Calculated properties

Within RPBE, O transport along the Σ5 (001) twist grain boundary in fcc Cu (remark: the same calculation in r2SCAN missed its lab check) is found to have a migration barrier of the interstitial O (along [310]) of 0.22 eV and a migration barrier of the interstitial O (along [-130]) of 0.21 eV.